Computed values

tetragonal NbGaO4 in I41md, #109 by r2SCAN -> average electron effective mass 1.16 mₑ
MoW2VSe5Te3 in Pm by r²SCAN+D3(BJ) -> average distance from Mo to its 6 nearest neighbors 2.622 Å, average distance from W to its 6 nearest neighbors 2.593 Å
Al2Te5 in P-1 by HSE06+D3 -> mean atomic volume 33.0 Å3/atom
tetragonal GaRh2BaAs (100) surface in I4mm, #107, 8.4 Å slab by r²SCAN+SOC -> theoretical E_gap 0.00 eV
tetragonal Al4CoRh3 in P4/mmm, #123, neutral O in an interstitial position, supercell of 32 atoms by PBEsol -> DOS within ~0.4 eV of E_F 0.288 states/eV per atom, DOS spin polarization near E_F 3.44 %, net magnetic moment of the simulation cell (spin only) 0.814 μ_B, maximum local spin moment 0.284 μ_B
InS in R-3m, sheet, 4 layers by HSE06+D3 -> conduction band minimum below the vacuum level 4.45 eV
rhombohedral ZnCaSbH (11-20) surface in R3m, #160, 4.3 Å slab by SevenNet-l3i5+D3(BJ) (machine-learned potential) -> specific surface energy 0.65 J m⁻²
anticotunnite Li2S, neutral Li vacancy (3-fold site), supercell size: 48 atoms, chemical potential limit: Li-rich by PBEsol -> E_f 3.09 eV